Computed values

formula & method & remark & result \\
\hline
one Au atom on a free-standing pristine MoSe₂ monolayer with the trigonal prismatic 1H structure & HSE06+rVV10 on r2SCAN+rVV10 geometries & not checked against measurements & ΔE‡ for passage through the sheet, relative to the landing site 3.40 eV \\
isolated Cu atom on defective free-standing ML 1T-ZrS₂ (one V_S, upper S sublayer) & HSE06+rVV10 on r2SCAN+rVV10 geometries & not checked against measurements & out-of-plane diffusion barrier across the sheet from the top side, from the landing site 1.50 eV; E_a for penetration of the sheet from below, from the landing site 1.08 eV \\
Cr (single atom) / free-standing pristine 1L InSe & RPBE on r2SCAN+rVV10 geometries & not checked against measurements; the top is a crossing of two electronic states & ΔE‡ for passage through the sheet, relative to the landing site 0.80 eV; activation energy for penetration of the sheet from its lowest-energy site 0.81 eV \\
one Ag atom on a free-standing pristine MoS₂ monolayer with the trigonal prismatic 1H structure & RPBE on r2SCAN+rVV10 geometries & not checked against measurements & ΔE‡ for passage through the sheet, relative to the landing site 7.00 eV \\
Zr atom adsorbed on divacancy-defective free-standing graphene & HSE06+rVV10 on r2SCAN+rVV10 geometries & not checked against measurements; leaving the opening costs more & ΔE‡ for passage through the sheet, relative to the landing site 2.41 eV \\
one Fe atom on suspended single-layer 1H-WS₂ with two vertically aligned S vacancies, one per face & RPBE on r2SCAN+rVV10 geometries & not checked against measurements & ΔE‡ for passage through the sheet, relative to the landing site 3.24 eV \\
single In adatom on freestanding monolayer graphene with a divacancy edged by 4 alternating N and O dopants & HSE06+rVV10 on r2SCAN+rVV10 geometries & not checked against measurements & ΔE‡ for passage through the sheet, relative to the landing site 2.48 eV \\
lone Al atom on a free-standing graphene membrane with a 21.8° tilt grain boundary consisting of pentagons and heptagons & RPBE on r2SCAN+rVV10 geometries & not checked against measurements & ΔE‡ for passage through the sheet, relative to the landing site 5.15 eV \\
one Pt atom on free-standing monolayer 1H-MoS2 with O in place of both S atoms of one column & HSE06+rVV10 on r2SCAN+rVV10 geometries & not checked against measurements & ΔE‡ for passage through the sheet, relative to the landing site 3.22 eV \\
Cu (single atom) / free-standing pristine 1L GaSe & rev-vdW-DF2 on r2SCAN+rVV10 geometries & not checked against measurements; a trap on the path costs more to leave & ΔE‡ for passage through the sheet, relative to the landing site 0.39 eV \\
one Cs atom on suspended single-layer 1H-MoSe₂ with two vertically aligned Se vacancies, one per face & HSE06+rVV10 on r2SCAN+rVV10 geometries & not checked against measurements; assumes that the spin changes freely & ΔE‡ for passage through the sheet, relative to the landing site 4.10 eV \\
one Ir atom on a free-standing pristine MoTe₂ monolayer with the trigonal prismatic 1H structure & r2SCAN+rVV10 & not checked against measurements; a trap on the path costs more to leave & ΔE‡ for passage through the sheet, relative to the landing site 0.31 eV \\
one Na atom on suspended single-layer 1H-WS₂ with two vertically aligned S vacancies, one per face & r2SCAN+rVV10 & not checked against measurements & ΔE‡ for passage through the sheet, relative to the landing site 7.45 eV \\
one In atom on a free-standing 1H-WSe₂ sheet with an isolated W vacancy & r2SCAN+rVV10 & not checked against measurements; a trap on the path costs more to leave; from below, a trap on the path costs more to leave; leaving the opening costs more & out-of-plane diffusion barrier across the sheet from the top side, from the landing site 0.19 eV; E_a for penetration of the sheet from below, from the landing site 0.19 eV \\
one K atom on free-standing monolayer 1H-MoS2 with O in place of one S of the upper face & r2SCAN+rVV10 & not checked against measurements & out-of-plane diffusion barrier across the sheet from the top side, from the landing site 10.25 eV; E_a for penetration of the sheet from below, from the landing site 9.79 eV \\
lone Ir atom on a substrate-free pristine 1T-HfSe₂ single layer & r2SCAN+rVV10 & not checked against measurements & ΔE‡ for passage through the sheet, relative to the landing site 1.10 eV \\
one Zr atom on free-standing monolayer h-BN with a single B vacancy & r2SCAN+rVV10 & not checked against measurements; leaving the opening costs more & ΔE‡ for passage through the sheet, relative to the landing site 2.15 eV \\
one Bi atom on free-standing monolayer graphene with a single-hexagon pore of six missing atoms & RPBE on r2SCAN+rVV10 geometries & not checked against measurements; the top is a crossing of two electronic states; assumes that the spin changes freely; leaving the opening costs more & ΔE‡ for passage through the sheet, relative to the landing site 0.52 eV \\
lone Cu atom on a free-standing graphene membrane with a 21.8° tilt grain boundary consisting of pentagons and heptagons & rev-vdW-DF2 on r2SCAN+rVV10 geometries & not checked against measurements & ΔE‡ for passage through the sheet, relative to the landing site 5.19 eV \\
single K atom on freestanding 1T-PtSe₂ monolayer with two Se vacancies at nearest sites on opposite faces & HSE06+rVV10 on r2SCAN+rVV10 geometries & not checked against measurements & ΔE‡ for passage through the sheet, relative to the landing site 2.41 eV \\
single K atom on free-standing monolayer 1H-WS₂ with one S of the top layer substituted by O & rev-vdW-DF2 on r2SCAN+rVV10 geometries & not checked against measurements & out-of-plane diffusion barrier across the sheet from the top side, from the landing site 10.83 eV; E_a for penetration of the sheet from below, from the landing site 10.38 eV \\
single K atom on freestanding GaS monolayer with one S vacancy in the top S layer & RPBE on r2SCAN+rVV10 geometries & not checked against measurements; may not be converged & out-of-plane diffusion barrier across the sheet from the top side, from the landing site 3.26 eV; E_a for penetration of the sheet from below, from the landing site 3.35 eV \\
Sr atom adsorbed on divacancy-defective free-standing graphene & HSE06+rVV10 on r2SCAN+rVV10 geometries & not checked against measurements; assumes that the spin changes freely & ΔE‡ for passage through the sheet, relative to the landing site 4.98 eV \\
lone Al atom on a substrate-free pristine 1T-PtS₂ single layer & r2SCAN+rVV10 & not checked against measurements; a trap on the path costs more to leave & ΔE‡ for passage through the sheet, relative to the landing site 0.09 eV \\